Computed values

crystal & space group & method & remark & ω_max(Γ) [cm^-1] \\
\hline
monoclinic I2 Rb1 & C2/m & DFT (r2SCAN) & without LO-TO splitting & 159 \\